Calculated properties

Within MGGAC, Al2PSbO8 (Cmmm) is found to have an average electron effective mass of 0.38 mₑ.

Ba3SrZn4O8 (Pm) was studied in PBEsol, where its average electron effective mass equals 0.32 mₑ.

InYSe3 (Pnma) was studied in LDA, where its average electron effective mass equals 0.31 mₑ.

Within r2SCAN, MgCaK2P2 (P-4m2) is found to have an average electron effective mass of 0.24 mₑ.

Ag2NaCl3 (Immm) was studied in GAM, where its average electron effective mass equals 0.38 mₑ.

Within r²SCAN+D3(BJ)-ATM, KGeTaO5 (C2/c) is found to have an average electron effective mass of 0.72 mₑ.

Nb2S5 (Fdd2) was studied in r2SCAN (remark: doubtful: this method may have relaxed the cell to another structure than the given one), where its average electron effective mass equals 8.18 mₑ.

PbAt2 (P6_3mc) was studied in r²SCAN+rVV10, where its average electron effective mass equals 0.22 mₑ.

RbLi2PSe3S (Cm) was studied in PBEsol, where its average electron effective mass equals 0.57 mₑ.

InK2RbCl4 (P2/m) was studied in PBEsol, where its average electron effective mass equals 0.65 mₑ.

Within r2SCAN, ZrSnS3Se (C2/m) is found to have an average electron effective mass of 0.24 mₑ.

CuAu-ordered Ga0.5Al0.5N was studied in LDA, where its average electron effective mass equals 0.28 mₑ.

Within r²SCAN+D4, Ra2Rb2S3 (C2/m) is found to have an average electron effective mass of 0.43 mₑ.

Pb3Zn3Se5Te (P3m1) was studied in r2SCAN, where its average electron effective mass equals 0.84 mₑ.

Within HISS, BaAs2Bi (C2/m) is found to have an average electron effective mass of 0.30 mₑ.

Within rev-vdW-DF2, ordered AgAl0.5Ga0.5STe (P1) is found to have an average electron effective mass of 0.11 mₑ.

SnHfGe2O8 (Pmmm) was studied in vdW-DF3-opt1, where its average electron effective mass equals 0.26 mₑ.

HfBaN2 (I-42d) was studied in PBEsol, where its average electron effective mass equals 0.35 mₑ.

GaInS2Se (Cmc2_1) was studied in rVV10, where its average electron effective mass equals 0.13 mₑ.

WScAcO6 (P312) was studied in PBEsol, where its average electron effective mass equals 2.14 mₑ.

Within MS0, SnGeSiN4 (Imma) is found to have an average electron effective mass of 0.33 mₑ.

Pb2F2ClBr (P4mm) was studied in r2SCAN, where its average electron effective mass equals 0.42 mₑ.

Within PBEsol, CsGeSbI6 (P312) is found to have an average electron effective mass of 0.52 mₑ.

Within PBEsol+D4+SOC, Ca2SeF2 (I4/mmm) is found to have an average electron effective mass of 0.53 mₑ.